Calculated properties

According to rev-vdW-DF2, the reaction cyclo[C(CH)CCCHCH]* → CHCCHCHCC* on Al-terminated D023-ZrAl3(110) (remark: not checked against measurements) has an energy change of the surface reaction, each species adsorbed on its own of 0.69 eV.

At the RPBE//r²SCAN+rVV10 level, the reaction C2H5* + H* → C2H6(g) (recombinative desorption) at two top atoms that face each other across a trough (Ga-C2H5 and N-H) on otherwise clean GaN(10-10) surface (1.32 nm² slab cell) (remark: not checked against measurements) shows a ΔE to the non-interacting products (reaction energy) of 0.47 eV, a ΔE_r to the adsorbed product state, prior to desorption of 0.67 eV and an E_des of the gaseous product of -0.20 eV.

According to optB88-vdW//rev-vdW-DF2, the elementary step cyclo[CCHCHCHCH]* → cyclo[CCCHCHCH]* + H* on η2-phase CuAl(001) with mixed Al/Cu termination (lattice setting b < c < a) (remark: not checked against measurements) has an energy change of the surface reaction, each species adsorbed on its own of 0.34 eV.

At the HSE06-D3(BJ)//r²SCAN+rVV10 level, the etch step Br(g) → Br (on the site's own Ge), with none of the surface's bonds parted (the first reaction of Br• near the Ge-Ge dimer bond of (*Ge)2(*GeCl)GeCl) on Ge(100)-(2×1), with one Cl on each dimer atom (1.28 nm² cell) (remark: not checked against measurements; its electronic state is in doubt; without the halogen atom's spin-orbit coupling) shows a reaction energy referenced to the separated reactants of -0.79 eV.

According to PBE0-D3(BJ) on r²SCAN+rVV10 geometries, the reaction Si-Si + HCl → Si-Cl + H-Si of one molecule with one Si-Si bond in silicon-rich hydrogenated amorphous silicon nitride (SiN:H) with 13% H (modelled as Si52N56H16) (at one 2.41 Å bond picked as typical, with the attacked Si bonded to 1 H, 2 N and 1 Si, and the leaving Si to 3 N and 1 Si at angles of 107°, 110° and 111° to the bond) (remark: the same calculation in r2SCAN+rVV10 missed its lab check on reaction energies; the glass is a bond-switching model) has an overall reaction energy from the free gas molecule and guest-free glass to the product (negative if downhill) of 0.05 eV.

At the optB88-vdW//rev-vdW-DF2 level, the reaction SiH3CH3* → SiH2CH3* + H* on Si/Ti-terminated Ti5Si3(0001) (remark: not checked against measurements; the program warned about an electronic state) shows an energy change of the surface reaction, each species adsorbed on its own of -1.03 eV.

At the PBE0-D3(BJ) on r²SCAN+rVV10 geometries level, the reaction Al-O + NH3 → Al-NH2 + H-O of one molecule with one Al-O bond in vitreous Al2SiO5 (a single typical 1.8 Å bond between the attacked Al (bound to 4 O) and the leaving O (bound to 3 Al, angles to the bond 123° and 127°)) (remark: the same calculation in r2SCAN+rVV10 missed its lab check on reaction energies; a learned potential made the glass; other bonds change too; the search is unsure in glasses with a metal; the attacked bond doesn't fully break) shows an overall reaction energy from the free gas molecule and guest-free glass to the product (negative if downhill) of 2.22 eV.

At the RPBE//rev-vdW-DF2 level, dissociation of adsorbed Si3H8 into SiH3SiH2SiH2* and H* on Si-terminated WSi2(112) (tetragonal phase) bearing 4.8 CH3 per nm² (simulation cell of 1.24 nm² in the surface plane) (remark: not checked against measurements) shows an energy change of the surface reaction, each species adsorbed on its own of 0.85 eV.

According to HSE06-D3(BJ)//r²SCAN+rVV10 with a ωB97M-V cluster correction, the etch step (*Si)2SiBr2 + Br2(g) → (*Si)SiBr3 + *SiBr (Br2 breaking the Si-Si back bond; once the site has reacted with 1 Br2) on Si(100)-(2×1) surface with every surface dimer terminated by one Br per atom (lateral cell area of 1.18 nm²) (remark: not checked against measurements; a ligand bridges two atoms, which the equation doesn't show; includes the strain of a crowded layer; one ligand starts as a bridge to another atom; other bonds change too) has a reaction energy referenced to the separated reactants of -1.56 eV.

At the rev-vdW-DF2 level, the reaction Si2H6* + Cl* → SiH3SiH2* + HCl* on Si-terminated TaSi2(10-12) precovered with 9.2 Cl per nm² (simulation cell of 1.53 nm² in the surface plane) (remark: not checked against measurements; the surface itself rearranges; the layer rearranges into a lower form than its reference; it may split as it lands; the layer rearranges into a higher form than its reference, and a lower one may exist; an adsorbed state may be short-lived; the layer has a lower arrangement that the search missed; may include a further rebuilding of the surface; the layer is metastable) shows an energy change of the surface reaction, each species adsorbed on its own of 0.81 eV.

At the r²SCAN+rVV10//rev-vdW-DF2 level, the reaction SiF3* → SiF2* + F* on Si-terminated HfSi(210) (axes b < c < a) (remark: not checked against measurements) shows an energy change of the surface reaction, each species adsorbed on its own of 0.08 eV.

At the RPBE//r²SCAN+rVV10 level, the etch step (*O)SiF3 + ClF3(g) → *OClF2 + SiF4(g) (ClF3 breaking the last Si-O back bond; once the site has reacted with 2 HF) on α-cristobalite SiO2(101) with a surface fluorine density of 4.9 nm⁻² (periodic slab with a lateral area of 1.63 nm²) (remark: not checked against measurements; other bonds change too) shows an E(separated products) − E(separated reactants) of -0.09 eV and an energy of reaction from infinitely separated reactants to surface-bound products prior to desorption of 0.16 eV.

At the r²SCAN+rVV10//rev-vdW-DF2 level, CFO(a) → CO(a) + F(a) on the Rh(100) facet (remark: not checked against measurements) shows an energy change of the surface reaction, each species adsorbed on its own of -0.80 eV.

At the rev-vdW-DF2//r²SCAN+rVV10 level, the etch step *Ga + *AsH + HF(g) + NH3(g) → *Ga-F + *AsH-H + NH3(g) (HF splitting its H-F bond over Ga and AsH, with NH3 as the proton's relay) on GaAs(110), with one OH on each top Ga and one H on each top As (1.35 nm² cell) (remark: not checked against measurements; other bonds change too; the surface is metastable, as it has a lower form) shows an E_rxn, isolated reactants to isolated products of 0.66 eV and an energy change from the separated reactants to the products as adsorbed, desorption not included of -0.04 eV.

According to optB88-vdW//rev-vdW-DF2, RuH2(PF3)* → RuH(PF3)* + H* on Al/Ru-terminated RuAl(110) (remark: this method puts whole depositions too far uphill; a ligand is bound by another atom than usual) has an energy change of the surface reaction, each species adsorbed on its own of -0.35 eV.

According to r²SCAN+rVV10//rev-vdW-DF2, the reaction Al(Me-amd)Cl2* → AlCl2* + Me-amd* on Al-terminated NiAl(100) (Me-amd: N,N'-dimethylacetamidinate) (remark: this method puts whole depositions too far uphill) has an energy change of the surface reaction, each species adsorbed on its own of 0.58 eV.

According to r²SCAN+rVV10//rev-vdW-DF2, the reaction SiCl3CH3* → SiCl2CH3* + Cl* on Ni/Si-terminated NiSi(010) (axes b < a < c) (remark: not checked against measurements) has an energy change of the surface reaction, each species adsorbed on its own of -1.31 eV.

At the rev-vdW-DF2//r²SCAN+rVV10 level, the etch step (*Si)2(*SiCl)GeCl + Cl(g) → (*Si)(*SiCl)GeCl2 + *Si• (Cl• breaking the Ge-Si back bond, from the Ge side) on (100)-(2×1) Si0.5Ge0.5 with one Cl on each dimer atom (four-coordinate germanium site, initial bond distances 2.16 Å to chlorine and 2.40, 2.41 and 2.46 Å to silicon, 1.22 nm² cell) (remark: not checked against measurements; its electronic state is in doubt; one random arrangement of the alloy; without the halogen atom's spin-orbit coupling) shows a reaction energy referenced to the separated reactants of -1.33 eV.

According to r²SCAN+rVV10//rev-vdW-DF2, CH3CH2OH* → CH2CH2OH* + H* on Ru(0001) at an hfac precoverage of 1.3 nm⁻² (1.59 nm² cell, hfac: hexafluoroacetylacetonate) (remark: not checked against measurements) has an energy change of the surface reaction, each species adsorbed on its own of -0.25 eV.

At the RPBE//rev-vdW-DF2 level, the elementary step *SiH3Cl → *SiH3 + *Cl on Si-terminated C54-TiSi2(111) in the presence of 3.7 preadsorbed N(CH3)2 per nm² (simulation cell of 1.36 nm² in the surface plane) (remark: not checked against measurements; an adsorbed state may be short-lived; it may split as it lands) shows an energy change of the surface reaction, each species adsorbed on its own of 0.48 eV.

According to optB88-vdW//rev-vdW-DF2, MoO2Cl2* + SiI3* → MoO2Cl* + SiClI3* over the Mo/Si-terminated (110) surface of the tetragonal polymorph of MoSi2 (remark: this method puts whole depositions too far uphill) has an energy change of the surface reaction, each species adsorbed on its own of 0.57 eV.

According to r²SCAN+rVV10//rev-vdW-DF2, SiI2N(CH3)2(ads) → SiIN(CH3)2(ads) + I(ads) on Si-terminated Mo5Si3(110) (remark: not checked against measurements) has an energy change of the surface reaction, each species adsorbed on its own of -1.01 eV.

At the r²SCAN on r²SCAN+rVV10 geometries level, the reaction Zn-O + NH3 → Zn-NH2 + H-O of one molecule with one Zn-O bond in amorphous ZnSnO3 (lowest found in a search over such bonds) (remark: the same calculation in r2SCAN+rVV10 missed its lab check on reaction energies; a learned potential made the glass; the search is unsure in glasses with a metal; the attacked bond doesn't fully break; includes a lasting rearrangement of the glass) shows an overall reaction energy from the free gas molecule and guest-free glass to the product (negative if downhill) of 0.54 eV.

According to RPBE//r²SCAN+rVV10, the reaction Ga (adatom) + Si (top layer) → Ga (top layer) + Si (adatom) (an adatom's exchange into the top layer) on clean Si(001)-(2×1) surface, ε_xx = ε_yy = −1.5% (2.29 nm² slab cell) (remark: not checked against measurements) has a ΔE_rxn of 0.72 eV.